Calculated properties

Q: What does rev-vdW-DF2//r²SCAN+rVV10 give for the reaction [C6H3N3]H* + RuO4 → [C6H3N3]ORuO2(OH)* at a full inhibitor layer of benzotriazole (bound by benzotriazole → C6H4N3* + ½ H2; 4.7 per nm²) on bare Cu(111) (1.48 nm² cell) (remark: not checked against measurements; from a constrained structure, not a true saddle; the adsorbed precursor is ionized, so this holds only at about one per cell)?
A: The activation barrier from the adsorbed state is 0.80 eV.

Q: What does RPBE//rev-vdW-DF2 give for HN(CH3)2/ε-TaN(10-11) (N-terminated surface) (remark: the same calculation in rev-vdW-DF2 missed its lab check)?
A: The adsorption energy ΔE_ads (exothermic negative) is -1.12 eV and the reaction energy to form it from the gases CH4, NH3 and H2 is 1.07 eV.

Task: estimate the r²SCAN-D4//ωB97X-D3(BJ) result for dissociative electron ionisation of an isolated Ru(CO)(N2) molecule into Ru(CO)⁺, neutral N2 and 2 outgoing electrons (remark: not checked against measurements).
Answer: thermochemical threshold at 0 K 8.88 eV

Q: What does harmonic transition-state theory on optB88-vdW//rev-vdW-DF2 give for *SiCl3OCH3 → *SiCl2OCH3 + *Cl on TaSi2(10-12) (Si-terminated) (remark: the same calculation in rev-vdW-DF2 missed its lab check on barriers)?
A: The lg(k_fwd/s⁻¹) at 200 °C is 6.0, the lg(k_fwd/s⁻¹) at 300 °C is 7.1, the lg(k_fwd/s⁻¹) at 400 °C is 7.9, the log10(k_rev/s⁻¹) at 300 °C, per site at unit coverages is -2.6 and the log10 of the probability of reaction per surface impingement from the gas at 300 °C is -4.7.

Task: estimate the HSE06 on r²SCAN geometries result for an O atom (bonded to 1 Ga and 3 Zn at 1.86 to 2.14 Å) in amorphous In-Ga-Zn oxide (In:Ga:Zn = 1:2:1) (defect-free, quenched sample 1) (remark: such values missed their lab check; a learned potential made the glass).
Answer: C_Q(¹⁷O) -2.55 MHz

Task: estimate the r²SCAN+rVV10//rev-vdW-DF2 result for the surface reaction CH3NH2_ads → CH2NH2_ads + H_ads on single-crystal Rh(111) (remark: not checked against measurements; the slab's lower magnetic state isn't used).
Answer: surface reaction energy ΔE, each adsorbate in its own cell -0.18 eV

Task: estimate the LAK on r²SCAN geometries result for a Zn atom (neighbours O at 1.94, 1.96 and 1.97 Å; nearest metal Ga at 2.81 Å; 2.0 Å from the defect) at an O vacancy (charge +1; the missing O was bonded to 1 In, 1 Ga and 1 Zn; nearest metals Ga at 1.5 Å, Zn at 2.0 Å, In at 2.4 Å, Zn at 3.0 Å and In at 3.6 Å) in low-density non-crystalline InGaZnO4 (mass density 5.24 g/cm³) (remark: not checked against measurements; a learned potential made the glass; the isotropic part lacks core polarization; this form is never the stable one in HSE06).
Answer: ⁶⁷Zn isotropic hyperfine parameter A_iso 111 MHz, smallest-magnitude principal value of the ⁶⁷Zn hyperfine tensor 100 MHz, ⁶⁷Zn hyperfine coupling A_yy (intermediate-magnitude principal value) 108 MHz and principal value of A(⁶⁷Zn) with the largest magnitude 127 MHz

Task: estimate the rev-vdW-DF2 result for Ge in place of one Ni atom 0.7 Å below the Ni-terminated δ-Ni2Si(100) surface (axes b < a < c, Ge relaxes off the site) (remark: this method missed its lab check on pure metals; the clean slab may be magnetic).
Answer: substitution energy of Ge for Ni relative to solid Ge and ferromagnetic bulk Ni 0.12 eV

Q: What does transition-state theory on PBEsol with r²SCAN+rVV10's prefactor give for a single Ir adatom at a B step (with a triangular microfacet), with Ti in every second site of its edge, of Ir(111) (remark: the same calculation in r2SCAN+rVV10 missed its lab check on barriers; the adatom is metastable, as it's lower once it enters or rearranges the surface; the added element's arrangement is assumed; the prefactor is assumed, and may be tenfold off; only a scale, as the barrier is under 3 kT)?
A: The push-out rate per path for descending the step at 25 °C is 1.6e+11 s⁻¹, the push-out rate per path for descending the step at 100 °C is 2.9e+11 s⁻¹, the push-out rate per path for descending the step at 250 °C is 5.4e+11 s⁻¹ and the push-out rate per path for descending the step at 400 °C is 7.6e+11 s⁻¹.

Task: estimate the r²SCAN result for an O vacancy near the interface of m-HfO2(001) on a-SiO2 (at a depth of 3.5 Å in amorphous SiO2 from interface 2, 2-fold coordinated by Si) (remark: one site in one model; a metastable level in HSE06; the same calculation in HSE06 missed its lab check).
Answer: ε(+1/0) − E_VBM (monoclinic HfO2) 0.46 eV

Q: What does harmonic transition-state theory on optB88-vdW//rev-vdW-DF2 give for the reaction IrCl2* → IrCl* + Cl* on Si-terminated IrSi(011) (axes b < a < c) (remark: the same calculation in rev-vdW-DF2 missed its lab check on barriers; the saddle has no imaginary mode on a rigid slab)?
A: The lg(k_fwd/s⁻¹) at 200 °C is 12.9, the lg(k_fwd/s⁻¹) at 300 °C is 12.8, the lg(k_fwd/s⁻¹) at 400 °C is 12.8 and the log10(k_rev/s⁻¹) at 300 °C, per site at unit coverages is 7.2.

Q: What does r²SCAN give for wurtzite AlN with Mg and Hf substituting for 25% and 25% of all cations, respectively, and confined to every second (0001) plane (no applied stress or strain, modeled with an Al24Mg12Hf12N48 cell) (remark: not checked against measurements)?
A: The a lattice parameter is 3.297 Å and the lattice parameter c is 5.157 Å.